DFT results

Compound  Case  Theory  Remark  Energy of the segregated solute minus that of the solute on a substitutional site in bulk TiSi2 [eV]
C substituting for Si at the (131) twin boundary in C54 TiSi2  substituting for Si 0.4 Å from the boundary plane, one solute atom per 0.73 nm², with a the shortest axis and c the longest  DFT-r2SCAN  not checked against measurements; the solute relaxes over 1 Å off that site  -1.28